PBE+D3 run on monoclinic InAlO3 [Cc], +3% uniaxial deformation along [010] finished: electron band mass = 0.38 m0
DFT (PBEsol) run on monoclinic SrC2N2Se2 [C2/c], -3.6% strain along [001], no Poisson relaxation (remark: doubtful) finished: electron band mass = 1.38 m0
GFN1-xTB (tight binding) run on orthorhombic ordered MoS0.5Se1.5 [Pmn21], -2.4% isotropic strain within the (001) plane (remark: doubtful: it relaxed to a cell whose proportions differ from the given one's by over 8%) finished: electron band mass = 0.88 m0
DFT (LDA) run on alpha-LiH2N [I-4], sheared by +2.25% between the [001] and [110] axes finished: electron band mass = 0.54 m0
DFT (PBEsol) run on monoclinic ordered Cd0.8Zn0.2Te [Cm], -1% isotropic strain within the (001) plane finished: electron band mass = 0.06 m0
DFT (PBEsol) run on Ga4AlP5 [Cm], +2% biaxial strain in the (001) plane, other dimensions held (remark: doubtful) finished: electron band mass = 0.20 m0
PBEsol+D3(BJ) run on Na3LiO2 [Pn-3m] finished: electron band mass = 0.37 m0
DFT (PBE) run on monoclinic ordered Sn0.5Si0.5Se2 [C2], (010) in-plane biaxial strain of -4.5%, no out-of-plane cell relaxation finished: electron band mass = 0.40 m0
DFT (PBE) run on GeSn2N4 [Pm] (remark: doubtful: the gap is so narrow that the bands may be inverted) finished: electron band mass = 0.12 m0
DFT (PBE) run on InGaO3 [R3c], +3% biaxial strain in the (11-20) plane, other dimensions held finished: electron band mass = 0.14 m0
PBE+D3 run on Ga3AlO6 [Cm] finished: electron band mass = 0.26 m0
DFT (PBE) run on monoclinic Ti4N4SO [Cm] finished: electron band mass = 1.01 m0
DFT (PBEsol) run on rhombohedral Mg3ScGaO6 [R3m] finished: electron band mass = 0.47 m0
DFT (LDA) run on orthorhombic AgNO2 (silver nitrite) [Imm2] finished: electron band mass = 1.38 m0
r2SCAN+rVV10 run on monoclinic ordered MoSe0.75S1.25 [Cm], -1.2% isotropic strain within the (100) plane (remark: doubtful) finished: electron band mass = 0.55 m0
mBJ run on orthorhombic SnSi2O6 [C222] finished: electron band mass = 0.81 m0
rev-vdW-DF2 run on rhombohedral Hf3SSe5 [R3] finished: electron band mass = 0.44 m0
DFT (PBE) run on rhombohedral NaBiHf2O6 [R3], at 4 GPa finished: electron band mass = 0.54 m0
DFT (PBEsol) run on rhombohedral Zr3Si3N8 [R3] finished: electron band mass = 1.05 m0
DFT (PBEsol) run on ordered Zn0.5Hg0.5Br2, 2D sheet, under an in-plane biaxial strain of +3.6% (remark: doubtful) finished: electron band mass = 0.38 m0
PBE+D3(BJ) run on SiO2 [Pna21], +3% biaxial strain in the (001) plane, other dimensions held finished: electron band mass = 0.56 m0; vs measured: SiO2 (amorphous): electron mass = 0.5 m_e (film, tunnelling effective mass, thermally grown thin oxide, Fowler-Nordheim tunnelling)
DFT (PBE) run on trigonal ordered CdSe0.25Te0.75 [P3m1], (0001) in-plane biaxial strain of +2%, no out-of-plane cell relaxation (remark: doubtful: the gap is so narrow that the bands may be inverted) finished: electron band mass = 0.04 m0
PBE+D3 run on cubic ordered Zn0.25Cd0.75S [P-43m] finished: electron band mass = 0.14 m0
DFT (PBE) run on cubic LiLaHfTiO6 [F-43m], at 5 GPa (remark: doubtful) finished: electron band mass = 0.64 m0